Crystal & Space group & Theory & Result \\
\hline
Sc2Ca3Si3O12 garnet & - & DFT-HSE06 & computed least direct gap 6.03 eV; density 3.51 g/cm³; energy above competing phases -26 meV/atom \\
SnIn2CdN4 & Pc, #7 & DFT-HSE06 & computed least direct gap 0.67 eV; computed band gap with spin-orbit coupling 0.67 eV \\